First-principles data

We ran r2SCAN on LiSrRhH6 (space group F-43m) and found that its average Bader volume of Li is 4.5 Å³, its average Bader volume of Sr is 17.6 Å³, its average Bader volume of Rh is 18.2 Å³ and its average Bader volume of H is 9.5 Å³. When NiPdPuO₆ (space group #163) is calculated with r2SCAN+U, the average Bader volume of Ni is 9.0 Å³, the average Bader volume of Pd is 10.9 Å³, the average Bader volume of Pu is 13.7 Å³ and the average Bader volume of O is 11.7 Å³. We ran r2SCAN+rVV10 on Cs₃SnTe₃ (space group #15) and found that its average Bader volume of Cs is 41.3 Å³, its average Bader volume of Sn is 27.1 Å³ and its average Bader volume of Te is 55.9 Å³. When KCaBO₃ (space group #12) is calculated with r2SCAN, the average Bader volume of K is 18.0 Å³, the average Bader volume of Ca is 14.0 Å³, the average Bader volume of B is 1.8 Å³ and the average Bader volume of O is 17.7 Å³. When CuInHfS₃ (space group #63) is calculated with r2SCAN, the average Bader volume of Cu is 12.3 Å³, the average Bader volume of In is 26.1 Å³, the average Bader volume of Hf is 12.2 Å³ and the average Bader volume of S is 25.1 Å³. When C₁₂I₄F₆ (space group #18) is calculated with r2SCAN+rVV10, the average Bader volume of C is 9.5 Å³, the average Bader volume of I is 44.7 Å³ and the average Bader volume of F is 15.2 Å³. We ran r2SCAN on MgNi₃Al₉ (space group #12) and found that its average Bader volume of Mg is 6.3 Å³, its average Bader volume of Ni is 22.5 Å³ and its average Bader volume of Al is 12.8 Å³. We ran r2SCAN+rVV10 on Cs₆CdCl₈ (space group #225) and found that its average Bader volume of Cs is 38.8 Å³, its average Bader volume of Cd is 16.5 Å³ and its average Bader volume of Cl is 36.2 Å³. We ran r2SCAN+U on Sr₆CoRu₂O₁₂ (space group #12) and found that its average Bader volume of Sr is 16.5 Å³, its average Bader volume of Co is 8.1 Å³, its average Bader volume of Ru is 9.5 Å³ and its average Bader volume of O is 13.6 Å³. We ran r2SCAN on CsRbPaO₄ (space group #107) and found that its average Bader volume of Cs is 34.4 Å³, its average Bader volume of Rb is 26.9 Å³, its average Bader volume of Pa is 15.3 Å³ and its average Bader volume of O is 16.6 Å³. We ran r2SCAN+rVV10 on UTe₄Br₅ (space group #2) and found that its average Bader volume of U is 19.8 Å³, its average Bader volume of Te is 37.1 Å³ and its average Bader volume of Br is 36.4 Å³. When NaBaP3O6N3H3 (space group C2/m) is calculated with r2SCAN, the average Bader volume of Na is 8.9 Å³, the average Bader volume of Ba is 24.2 Å³, the average Bader volume of P is 3.1 Å³, the average Bader volume of O is 17.4 Å³, the average Bader volume of N is 15.0 Å³ and the average Bader volume of H is 2.7 Å³. We ran r2SCAN on HfAgZn (space group #187) and found that its average Bader volume of Hf is 15.8 Å³, its average Bader volume of Ag is 20.0 Å³ and its average Bader volume of Zn is 16.4 Å³. We ran r2SCAN on SrMn₂B₆ (space group #71) and found that its average Bader volume of Sr is 15.0 Å³, its average Bader volume of Mn is 9.2 Å³ and its average Bader volume of B is 8.9 Å³. When Li₃ScF₆ (space group #165) is calculated with r2SCAN, the average Bader volume of Li is 2.9 Å³, the average Bader volume of Sc is 8.1 Å³ and the average Bader volume of F is 14.4 Å³. We ran r2SCAN on RbHgZnF₆ (space group #12) and found that its average Bader volume of Rb is 29.9 Å³, its average Bader volume of Hg is 16.8 Å³, its average Bader volume of Zn is 7.8 Å³ and its average Bader volume of F is 15.6 Å³. We ran r2SCAN+U on Li6FeBr6Cl2 (space group I4/mmm) and found that its average Bader volume of Li is 3.9 Å³, its average Bader volume of Fe is 11.7 Å³, its average Bader volume of Br is 35.4 Å³ and its average Bader volume of Cl is 32.8 Å³. When Zr₅CoRu₄ (space group #123) is calculated with r2SCAN, the average Bader volume of Zr is 13.4 Å³, the average Bader volume of Co is 18.4 Å³ and the average Bader volume of Ru is 21.7 Å³. When β-RbMnCl₃·2H₂O is calculated with r2SCAN+U, the average Bader volume of Rb is 27.6 Å³, the average Bader volume of Mn is 10.9 Å³, the average Bader volume of O is 18.3 Å³, the average Bader volume of H is 2.2 Å³ and the average Bader volume of Cl is 31.7 Å³. When Hf₂InP (space group #160) is calculated with r2SCAN, the average Bader volume of Hf is 16.2 Å³, the average Bader volume of In is 28.7 Å³ and the average Bader volume of P is 21.3 Å³. When Ca₃Ag₂AuIn₃ (space group #189) is calculated with r2SCAN, the average Bader volume of Ca is 14.7 Å³, the average Bader volume of Ag is 31.1 Å³, the average Bader volume of Au is 28.0 Å³ and the average Bader volume of In is 27.9 Å³. When TaBS (space group R-3m) is calculated with r2SCAN+rVV10, the average Bader volume of Ta is 11.5 Å³, the average Bader volume of B is 8.6 Å³ and the average Bader volume of S is 21.9 Å³. When Ti5C4O (space group C2/m) is calculated with r2SCAN, the average Bader volume of Ti is 7.9 Å³, the average Bader volume of C is 12.6 Å³ and the average Bader volume of O is 11.0 Å³. We ran r2SCAN+U on NiCr₂GeO₆ (space group #146) and found that its average Bader volume of Ni is 8.7 Å³, its average Bader volume of Cr is 7.7 Å³, its average Bader volume of Ge is 6.3 Å³ and its average Bader volume of O is 11.1 Å³.